First-principles data

compound  symmetry  method  μ_0M_s [T]  Fermi-level spin polarization [%]
Sn2Ni9Cr  #123  r2SCAN  0.15  59